Formula; Symmetry; System; Method; Result
face-centered cubic rhodium metal; -; +2% uniaxial deformation along [110], cell otherwise fixed; DFT (r2SCAN); "electronic DOS in a window of about ±0.2 eV centered on the Fermi energy 1.312 states/eV per atom; average Fermi velocity 6.094 10⁵ m/s; total energy per atom referenced to zero strain 8.649 meV atom⁻¹; uniaxial normal stress (compression negative) 9.534 GPa"
Al2NP; R3m; at 2 GPa; DFT-PBEsol; volume per atom 15 Å^3/atom
Pt-Ni-Al compound Pt₂Ni₃Al₅; C2/m; (001) in-plane biaxial strain of +3%; MGGAC; electronic DOS in a window of about ±0.2 eV centered on the Fermi energy 0.375 states/eV per atom
RuMo4Ni; P3m1; at 5 GPa; DFT-PBEsol; volume per atom 14 Å^3/atom
WNbSeTe₃; P3m1; -; r2SCAN+rVV10; electronic DOS in a window of about ±0.4 eV centered on the Fermi energy 0.461 states/eV per atom
barium tantalum oxide BaTa₃O₈; C2/m; lattice parameters set to BaV₃O₈ values; DFT (LDA); electronic DOS in a window of about ±0.4 eV centered on the Fermi energy 0.290 states/eV per atom
Ge2Al2S5; P-3m1; -; hybrid DFT (HSE06); electronic DOS in a window of about ±0.2 eV centered on the Fermi energy 0.022 states/eV per atom
ordered GaSe₀.₆₂₅S₀.₃₇₅; P3m1; (0001) in-plane biaxial strain of +1%; rev-vdW-DF2; volume per atom 24 Å^3/atom
CsRbCu2SbP; P-3m1; -; PET-OMat-S (machine-learned potential); "elastic stiffness c44 10.26 GPa; ν_VRH 0.397"
Si₃O₄; Pbam; -; MACE-MPA-0 (machine-learned potential); volume per atom 11 Å^3/atom
Y-Pd-Mn-Sn compound Y₂PdMn₃Sn₄; P4̄m2; lattice parameters set to Y₂PdMn₃Ga₄ values; hybrid DFT (HSE06); "electronic DOS in a window of about ±0.2 eV centered on the Fermi energy 0.348 states/eV per atom; spin polarization P close to the Fermi level -14.38 %; highest spin magnetic moment among all atomic sites 4.255 μ_B"
BaIrPb; P4/nmm; at 4 GPa; optB86b-vdW; volume per atom 27 Å^3/atom